crystal & space group & method & result & experiment \\
\hline
δ-titanium nitride & - & r²SCAN & bulk modulus K 297 GPa & bulk modulus = 325 GPa (cubic) \\
WCrFe4 & P-3m1 & PBE & average volume per atom 11.7 Å^3/atom & - \\
BaSr2Hf3O9 & P4/mmm & MACE-MPA-0 (machine-learned potential) & single-crystal elastic constant C44 85.12 GPa; ν_H 0.249; longitudinal acoustic velocity (polycrystalline average) 6.199 km/s; transverse sound velocity v_t of the polycrystalline aggregate 3.586 km/s; Debye characteristic temperature from elastic data 486.9 K & - \\
NbPCl & P-6m2 & r²SCAN & D(E) averaged from about 0.2 eV below to about 0.2 eV above E_F 0.436 states/eV per atom & - \\